First-principles data

We ran HSE on V_O–2F complex near the interface of a-HfO2 on a-InGa3Zn2O8 (a-InGa3Zn2O8 side of interface 1, d = 0.7 Å) (remark: one site in one model; a nearby site is lower; a lower state of another sort isn't counted; a lower structure may be missing; not checked against measurements) and found that its binding energy of 2 F relative to free atoms (positive = bound), with the Fermi level at the valence band maximum of amorphous InGa3Zn2O8 is 2.85 eV, its binding energy against dissociation into 2 free F atoms (positive = bound), at E_F = E_V + E_g/2 of amorphous InGa3Zn2O8 is 5.71 eV and its −ΔE for the capture of 2 free F atoms, E_F at the CBM of a-InGa3Zn2O8 is 8.57 eV.